Calculated properties

monoclinic Zr5TaN6 (C2/m, #12) / r2SCAN / bulk modulus: 277 GPa